r2SCAN meta-GGA run on Hf3AlN [Cmcm], (010) surface, ending in half a plane of Al over 2 Hf finished: work function = 3.92 eV
r2SCAN meta-GGA run on Al8Cu4Ca(110) [I4/mmm], half a plane of CaCu2 termination above 2 Al finished: work function = 3.38 eV
r2SCAN meta-GGA run on Nb2AuSn [I4/mmm], (001) surface, ending in AuSn over 2 Nb finished: work function = 4.84 eV
r2SCAN meta-GGA run on SrSc3(BO3)4 [R32], (11-20) surface, ending in O over 2 O and Sc finished: work function = 6.11 eV
r2SCAN meta-GGA run on NiLaSb(111) [F-43m], Sb termination above Ni finished: work function = 5.11 eV
r2SCAN meta-GGA run on SnPt5P(100) [P4/mmm], Pt3P termination above Pt2Sn finished: work function = 5.29 eV
r2SCAN meta-GGA run on Ga2Au2ZrHf(10-11) [P-6m2], half a plane of Au termination above Zr finished: work function = 4.03 eV
r2SCAN meta-GGA run on BiGaPt2Zr2(001) [I-42d], half a plane of Pt termination above Zr2GaBi finished: work function = 3.87 eV